formula, symmetry, functional, largest atomic magnetic moment [μ_B], magnetization [T], absolute spin polarisation at the Fermi level [%], energy by which FM order is favored over the best competing order [meV per magnetic atom]
CoNi₂Zn, "I4/mmm, #139", DFT-r2SCAN, 1.99, 0.73, 73, 42